{"compound": "a 5-atom Re cluster on monolayer MoSe2", "system": "lowest form found, unreacted with the surface", "method": "r2SCAN+rVV10", "remark": "this method missed its lab check; rests on an intact structure that is metastable against reacting with the surface", "Eb/n relative to isolated adatoms (positive = attractive) [eV]": 2.97, "single-atom removal energy, referenced to an isolated adatom on the surface [eV]": 4.19, "binding energy relative to separate adsorbed clusters of 3 and 2 atoms (positive if bound) [eV]": 5.17}
{"compound": "supported Re_6 cluster on a single layer of WS₂", "system": "lowest form found, unreacted with the surface", "method": "rev-vdW-DF2", "remark": "the same calculation in r2SCAN+rVV10 missed its lab check; the intact adatom is only metastable", "Eb/n relative to isolated adatoms (positive = attractive) [eV]": 3.57, "single-atom removal energy, referenced to an isolated adatom on the surface [eV]": 4.79}
{"compound": "4-atom Sn nanocluster on ML h-BN", "system": "lowest form found, unreacted with the surface", "method": "HSE06+D3(BJ)//r2SCAN+rVV10", "remark": "the same calculation in r2SCAN+rVV10 missed its lab check", "Eb/n relative to isolated adatoms (positive = attractive) [eV]": 1.92, "cohesive energy per atom of the adsorbed cluster, including its bonding to the surface, vs. free atoms (positive = bound) [eV]": 2.51, "binding energy relative to separate adsorbed clusters of 2 and 2 atoms (positive if bound) [eV]": 3.93}
{"compound": "a 4-atom Zn cluster on bare RuO2(110)", "system": "lowest form found, unreacted with the surface", "method": "r2SCAN+rVV10", "remark": "this method missed its lab check; the slab's magnetism may be an artefact", "Eb/n relative to isolated adatoms (positive = attractive) [eV]": 0.62, "single-atom removal energy, referenced to an isolated adatom on the surface [eV]": 0.91, "per-atom energy with the bulk metal as zero [eV]": -0.21, "cohesive energy per atom of the adsorbed cluster, including its bonding to the surface, vs. free atoms (positive = bound) [eV]": 1.89, "binding energy relative to separate adsorbed clusters of 2 and 2 atoms (positive if bound) [eV]": -0.02}
{"compound": "a 4-atom Al cluster on monolayer 1T-SnS2", "system": "lowest form found, unreacted with the surface", "method": "r2SCAN+rVV10", "remark": "this method missed its lab check; the intact adatom is only metastable; rests on an intact structure that is metastable against reacting with the surface; the flat form isn't level", "Eb/n relative to isolated adatoms (positive = attractive) [eV]": 0.62, "single-atom removal energy, referenced to an isolated adatom on the surface [eV]": 1.45}
{"compound": "6-atom Nb cluster on the bare, p(2×2)-reconstructed Si(100) surface with buckled dimers", "system": "lowest form found, unreacted with the surface", "method": "rev-vdW-DF2", "remark": "the same calculation in r2SCAN+rVV10 missed its lab check; an atom lies within the surface; the intact adatom is only metastable; rests on an intact structure that is metastable against reacting with the surface; the flat form isn't level", "Eb/n relative to isolated adatoms (positive = attractive) [eV]": 0.52}
{"compound": "a 2-atom Zn cluster on Rh(111)", "system": "lowest form found, unreacted with the surface", "method": "r2SCAN+rVV10", "remark": "this method missed its lab check; the slab's magnetism may be an artefact", "Eb/n relative to isolated adatoms (positive = attractive) [eV]": 0.05, "single-atom removal energy, referenced to an isolated adatom on the surface [eV]": 0.09, "per-atom energy with the bulk metal as zero [eV]": -0.46, "cohesive energy per atom of the adsorbed cluster, including its bonding to the surface, vs. free atoms (positive = bound) [eV]": 2.15}
{"compound": "Mn_3/1T-HfS₂ (monolayer)", "system": "lowest form found, unreacted with the surface", "method": "DFT (PBEsol)", "remark": "the same calculation in r2SCAN+rVV10 missed its lab check; a cluster changed between flat and heaped in this method; its magnetic state differs between methods; the flat form isn't level", "Eb/n relative to isolated adatoms (positive = attractive) [eV]": -0.27, "single-atom removal energy, referenced to an isolated adatom on the surface [eV]": -0.09, "cohesive energy per atom of the adsorbed cluster, including its bonding to the surface, vs. free atoms (positive = bound) [eV]": 3.14}
{"compound": "5-atom Al cluster on the bare, p(2×2)-reconstructed Ge(100) surface with buckled dimers", "system": "lowest form found, unreacted with the surface", "method": "r2SCAN+rVV10", "remark": "this method missed its lab check; the intact adatom is only metastable; a much lower form may have been missed; rests on an intact structure that is metastable against reacting with the surface; the flat form isn't level", "Eb/n relative to isolated adatoms (positive = attractive) [eV]": 0.55}
{"compound": "Mn6 cluster on Al(111)", "system": "lowest form found, unreacted with the surface", "method": "RPBE", "remark": "the same calculation in r2SCAN+rVV10 missed its lab check; a larger cell may hold a lower, longer shape; rests on an intact structure that is metastable against reacting with the surface", "Eb/n relative to isolated adatoms (positive = attractive) [eV]": 0.60, "single-atom removal energy, referenced to an isolated adatom on the surface [eV]": 0.76, "cohesive energy per atom of the adsorbed cluster, including its bonding to the surface, vs. free atoms (positive = bound) [eV]": 2.45, "binding energy relative to separate adsorbed clusters of 4 and 2 atoms (positive if bound) [eV]": 1.06, "binding energy relative to separate adsorbed clusters of 3 and 3 atoms (positive if bound) [eV]": 0.76}
{"compound": "Zn3 cluster on Ag(111)", "system": "lowest form found, unreacted with the surface", "method": "DFT (PBEsol)", "remark": "the same calculation in r2SCAN+rVV10 missed its lab check", "Eb/n relative to isolated adatoms (positive = attractive) [eV]": 0.14, "single-atom removal energy, referenced to an isolated adatom on the surface [eV]": 0.39, "per-atom energy with the bulk metal as zero [eV]": 0.33, "cohesive energy per atom of the adsorbed cluster, including its bonding to the surface, vs. free atoms (positive = bound) [eV]": 1.25}
{"compound": "supported Au_5 cluster on bare InP(110)", "system": "lowest form found, unreacted with the surface", "method": "DFT (PBEsol)", "remark": "the same calculation in r2SCAN+rVV10 missed its lab check; may include a change of the surface itself; rests on an intact structure that is metastable against reacting with the surface; the program warned about an electronic state; the flat form isn't level", "Eb/n relative to isolated adatoms (positive = attractive) [eV]": 0.58, "single-atom removal energy, referenced to an isolated adatom on the surface [eV]": 0.56}
{"compound": "Ti_3 on clean monoclinic HfO₂(1̄11)", "system": "lowest form found, unreacted with the surface", "method": "rev-vdW-DF2", "remark": "the same calculation in r2SCAN+rVV10 missed its lab check; rests on an intact structure that is metastable against reacting with the surface", "Eb/n relative to isolated adatoms (positive = attractive) [eV]": 1.09, "single-atom removal energy, referenced to an isolated adatom on the surface [eV]": 2.12}
{"compound": "a 4-atom Au cluster on α-cristobalite SiO2(101) with 2.4 OSiMe3 and 2.4 OH per nm²", "system": "lowest form found, unreacted with the surface", "method": "DFT (PBEsol)", "remark": "the same calculation in r2SCAN+rVV10 missed its lab check; may include a change of the surface itself; an atom lies within the surface; a cluster changed between flat and heaped in this method; the flat form isn't level", "Eb/n relative to isolated adatoms (positive = attractive) [eV]": 1.72, "single-atom removal energy, referenced to an isolated adatom on the surface [eV]": 2.69, "per-atom energy with the bulk metal as zero [eV]": 1.59, "cohesive energy per atom of the adsorbed cluster, including its bonding to the surface, vs. free atoms (positive = bound) [eV]": 2.14, "binding energy relative to separate adsorbed clusters of 2 and 2 atoms (positive if bound) [eV]": 0.32}
{"compound": "a 3-atom Sb cluster on bare θ-TaN(0001), ending in Ta", "system": "lowest form found, unreacted with the surface", "method": "RPBE", "remark": "the same calculation in r2SCAN+rVV10 missed its lab check", "Eb/n relative to isolated adatoms (positive = attractive) [eV]": -0.15, "cohesive energy per atom of the adsorbed cluster, including its bonding to the surface, vs. free atoms (positive = bound) [eV]": 4.24}
{"compound": "Nb5 cluster on Mo(110)", "system": "lowest form found, unreacted with the surface", "method": "r2SCAN+rVV10", "remark": "this method missed its lab check", "Eb/n relative to isolated adatoms (positive = attractive) [eV]": 0.52, "single-atom removal energy, referenced to an isolated adatom on the surface [eV]": 0.43, "per-atom energy with the bulk metal as zero [eV]": 0.24, "cohesive energy per atom of the adsorbed cluster, including its bonding to the surface, vs. free atoms (positive = bound) [eV]": 6.52, "binding energy relative to separate adsorbed clusters of 3 and 2 atoms (positive if bound) [eV]": 0.81}
{"compound": "a 6-atom Ni cluster on monolayer MoTe2", "system": "lowest form found, unreacted with the surface", "method": "r2SCAN+rVV10", "remark": "this method missed its lab check; an atom lies within the surface; includes the cost of raising sunken adatoms to the surface; rests on an intact structure that is metastable against reacting with the surface", "Eb/n relative to isolated adatoms (positive = attractive) [eV]": -0.62, "single-atom removal energy, referenced to an isolated adatom on the surface [eV]": 0.01}
{"compound": "a 4-atom Sb cluster on monolayer 1T-PtSe2", "system": "lowest form found, unreacted with the surface", "method": "DFT (PBEsol)", "remark": "the same calculation in r2SCAN+rVV10 missed its lab check; the intact adatom is only metastable", "Eb/n relative to isolated adatoms (positive = attractive) [eV]": 1.80, "single-atom removal energy, referenced to an isolated adatom on the surface [eV]": 2.83}
{"compound": "supported Nb_6 cluster on bare TaC(100)", "system": "lowest form found, unreacted with the surface", "method": "r2SCAN+rVV10", "remark": "this method missed its lab check; the program warned about an electronic state", "Eb/n relative to isolated adatoms (positive = attractive) [eV]": 1.59, "single-atom removal energy, referenced to an isolated adatom on the surface [eV]": 2.36, "per-atom energy with the bulk metal as zero [eV]": 0.84, "cohesive energy per atom of the adsorbed cluster, including its bonding to the surface, vs. free atoms (positive = bound) [eV]": 5.92, "binding energy relative to separate adsorbed clusters of 4 and 2 atoms (positive if bound) [eV]": 1.66, "binding energy relative to separate adsorbed clusters of 3 and 3 atoms (positive if bound) [eV]": 3.36}
{"compound": "a 3-atom Sb cluster on Co(0001)", "system": "lowest form found, unreacted with the surface", "method": "r2SCAN+rVV10", "remark": "this method missed its lab check; a larger cell may hold a lower, longer shape", "Eb/n relative to isolated adatoms (positive = attractive) [eV]": 0.06, "single-atom removal energy, referenced to an isolated adatom on the surface [eV]": 0.10, "cohesive energy per atom of the adsorbed cluster, including its bonding to the surface, vs. free atoms (positive = bound) [eV]": 4.04}
{"compound": "Sb 6-atom cluster supported on TiN(111) with a complete O layer occupying the next layer of N sites", "system": "lowest form found, unreacted with the surface", "method": "RPBE", "remark": "the same calculation in r2SCAN+rVV10 missed its lab check; a cluster changed between flat and heaped in this method; an idealized termination; the flat form isn't level", "Eb/n relative to isolated adatoms (positive = attractive) [eV]": 1.75, "single-atom removal energy, referenced to an isolated adatom on the surface [eV]": 1.31, "cohesive energy per atom of the adsorbed cluster, including its bonding to the surface, vs. free atoms (positive = bound) [eV]": 1.98, "binding energy relative to separate adsorbed clusters of 4 and 2 atoms (positive if bound) [eV]": 0.86, "binding energy relative to separate adsorbed clusters of 3 and 3 atoms (positive if bound) [eV]": 1.04}
{"compound": "Pt_2 on W(110)-(2×1)-O (0.5 ML, threefold hollow sites)", "system": "lowest form found, unreacted with the surface", "method": "r2SCAN+rVV10", "remark": "this method missed its lab check; rests on an intact structure that is metastable against reacting with the surface", "Eb/n relative to isolated adatoms (positive = attractive) [eV]": 0.06, "single-atom removal energy, referenced to an isolated adatom on the surface [eV]": 0.12, "per-atom energy with the bulk metal as zero [eV]": 0.25, "cohesive energy per atom of the adsorbed cluster, including its bonding to the surface, vs. free atoms (positive = bound) [eV]": 5.86}
{"compound": "supported Re_5 cluster on bare GaN(101̄0)", "system": "lowest form found, unreacted with the surface", "method": "DFT (PBEsol)", "remark": "the same calculation in r2SCAN+rVV10 missed its lab check; a larger cell may hold a lower, longer shape; rests on an intact structure that is metastable against reacting with the surface; the program warned about an electronic state", "Eb/n relative to isolated adatoms (positive = attractive) [eV]": 1.93, "single-atom removal energy, referenced to an isolated adatom on the surface [eV]": 2.58, "binding energy relative to separate adsorbed clusters of 3 and 2 atoms (positive if bound) [eV]": 3.17}
{"compound": "Zn_2 cluster adsorbed on a freestanding MoS₂ monolayer with a top-side S vacancy concentration of 1/16", "system": "lowest form found, unreacted with the surface", "method": "HSE06+D3(BJ)//r2SCAN+rVV10", "remark": "the same calculation in r2SCAN+rVV10 missed its lab check; each separated part has a vacancy of its own; the flat form isn't level", "Eb/n relative to isolated adatoms (positive = attractive) [eV]": -0.22, "single-atom removal energy, referenced to an isolated adatom on the surface [eV]": -0.45}
{"compound": "supported Co_5 cluster on bare RuAl(110)", "system": "lowest form found, unreacted with the surface", "method": "r2SCAN+rVV10", "remark": "this method missed its lab check; the program warned about an electronic state; the slab's magnetism may be an artefact", "Eb/n relative to isolated adatoms (positive = attractive) [eV]": 0.32, "cohesive energy per atom of the adsorbed cluster, including its bonding to the surface, vs. free atoms (positive = bound) [eV]": 4.33, "binding energy relative to separate adsorbed clusters of 3 and 2 atoms (positive if bound) [eV]": 1.22}
{"compound": "supported Sb_5 cluster on bare MgO(100)", "system": "lowest form found, unreacted with the surface", "method": "r2SCAN+rVV10", "remark": "this method missed its lab check", "Eb/n relative to isolated adatoms (positive = attractive) [eV]": 1.62, "single-atom removal energy, referenced to an isolated adatom on the surface [eV]": 1.02, "cohesive energy per atom of the adsorbed cluster, including its bonding to the surface, vs. free atoms (positive = bound) [eV]": 2.30, "binding energy relative to separate adsorbed clusters of 3 and 2 atoms (positive if bound) [eV]": 1.53}
{"compound": "In5 cluster on Pt(111)", "system": "lowest form found, unreacted with the surface", "method": "r2SCAN+rVV10", "remark": "this method missed its lab check; a larger cell may hold a lower, longer shape; the program warned about an electronic state", "Eb/n relative to isolated adatoms (positive = attractive) [eV]": -0.11, "single-atom removal energy, referenced to an isolated adatom on the surface [eV]": -0.17, "cohesive energy per atom of the adsorbed cluster, including its bonding to the surface, vs. free atoms (positive = bound) [eV]": 4.06, "binding energy relative to separate adsorbed clusters of 3 and 2 atoms (positive if bound) [eV]": -0.24}
{"compound": "supported aluminum cluster of 3 atoms on uncovered CoSi₂(111) (Si-Co-Si trilayer-terminated)", "system": "lowest form found, unreacted with the surface", "method": "r2SCAN+rVV10", "remark": "this method missed its lab check", "Eb/n relative to isolated adatoms (positive = attractive) [eV]": -0.61, "single-atom removal energy, referenced to an isolated adatom on the surface [eV]": -0.31, "per-atom energy with the bulk metal as zero [eV]": -0.42, "cohesive energy per atom of the adsorbed cluster, including its bonding to the surface, vs. free atoms (positive = bound) [eV]": 4.16}
{"compound": "3-atom palladium cluster supported on bare β-Si₃N₄(0001)", "system": "lowest form found, unreacted with the surface", "method": "r2SCAN+rVV10", "remark": "this method missed its lab check; the surface is metastable, as it has a lower form", "Eb/n relative to isolated adatoms (positive = attractive) [eV]": 0.08, "single-atom removal energy, referenced to an isolated adatom on the surface [eV]": 0.14, "cohesive energy per atom of the adsorbed cluster, including its bonding to the surface, vs. free atoms (positive = bound) [eV]": 4.41}
{"compound": "a 5-atom Ir cluster on fluorinated α-Al2O3(0001), with 15.3 bridging F per nm²", "system": "lowest form found, unreacted with the surface", "method": "DFT (PBEsol)", "remark": "the same calculation in r2SCAN+rVV10 missed its lab check", "Eb/n relative to isolated adatoms (positive = attractive) [eV]": 4.36, "per-atom energy with the bulk metal as zero [eV]": 3.96, "cohesive energy per atom of the adsorbed cluster, including its bonding to the surface, vs. free atoms (positive = bound) [eV]": 4.41, "binding energy relative to separate adsorbed clusters of 3 and 2 atoms (positive if bound) [eV]": 6.18}